Calculated properties

LDA gives HfPtS₄ (P1, triclinic) (under 6 GPa pressure) an electron effective mass of 0.58 electron masses.

GGA-PBEsol gives AgEu₂Pd₂ (C2/c, monoclinic) a lowest optical phonon at the zone centre (negative if imaginary) of 58.14 cm⁻¹.

r2SCAN+D3(BJ) gives Pt₂S₄Se₂Sn (P3m1, trigonal) ((0001) plane strained biaxially by +1.5%) a calculated smallest direct gap of 1.051 eV.

PET-OMat-S (machine-learned potential) gives Ga2STe2 (Imm2) a formation energy of -0.42 eV per atom.

GGA-PBEsol gives Hf4ZrBN4 (I4/m) a volume of 11.9 Å³ per atom.

r²SCAN predicts that Sr3Zn (P4/mmm) has a lattice constant a of 4.002 Å, a lattice constant c of 10.45 Å, a density of 3.256 g/cm³, a mean distance to the nearest neighbour of 3.538 Å, a shortest distance from Zn to its first shell of neighbours of 3.384 Å and a longest distance from Zn to its first shell of neighbours of 3.384 Å.

rev-vdW-DF2 predicts that Ge₅I₆Se₂ (C2/m, monoclinic) has a formation energy of -0.48 eV per atom.

LDA gives MoNbReSe₈W (Pmm2, orthorhombic) ((010) plane strained biaxially by +1.5%) a density of states within about 0.4 eV of the Fermi level of 0.409 states/eV per atom.

PET-MAD-S 1.6 (machine-learned potential) gives Ag₂S₄SiZn (I4̄, tetragonal) a shear modulus (Hill average) of 14.90 GPa, a Young's modulus (Hill average) of 41.43 GPa, an elastic constant C11 of 81.86 GPa, an elastic constant C12 of 58.67 GPa, an elastic constant C13 of 54.41 GPa and an elastic constant C33 of 69.61 GPa.

LDA (VWN) gives pyrite-type iridium(IV) oxide a density of states within about 0.4 eV of the Fermi level of 0.613 states/eV per atom.

HSEsol gives Ag₈In₃Sb (R3m, rhombohedral) a volume of 19.6 Å³ per atom.

MS1 predicts that CsCl-type MnPd (remark: not the ground state; doubtful) has a mean Fermi velocity of 5.393 10⁵ m/s.

PBEsol+DMFT gives Ni₄Pt (I4/m, tetragonal) (+2.4% biaxial strain in (001), no Poisson relaxation) a calculated band gap of 0.00 eV.

PBEsol+U predicts that Ag₂NiO₂Se₂Sr₂ (I4/mmm, tetragonal) has a calculated band gap of 0.00 eV.

HSE gives B₂In₂N₅Sc (R3m, rhombohedral) a calculated band gap of 1.78 eV.

DD-r2SCANH predicts that C₁₁H₁₇NO₃ (P1, triclinic) (+1.5% strain applied along the [001] axis) has a calculated band gap of 7.80 eV.